Calculated properties

Q: What does PBEsol at r2SCAN's lattice give for a defect pair of a C antisite on the Si site and Ge substituting for Si in 4H-SiC (4H polytype, charge 0, Cs symmetry)?
A: The ⟨d(C–C)⟩ over 4 C neighbors of the defect C is 1.656 Å.